r2SCAN+rVV10 run on α-cristobalite SiO2(101) with 4.9 single silanols per nm², band of the O-C stretch of CH3 bonded to O (2 modes per cell) at the reacting site after the step O-H* + SiPh(OMe)3 → O-SiPh(OMe)2* + MeOH, 1.6 nm² cell (remark: such values missed their lab check in r2SCAN+rVV10; the product may have lower forms) finished: intensity-weighted mean harmonic frequency = 1090 1/cm, harmonic freq. (deuterated, H → D) = 1104 1/cm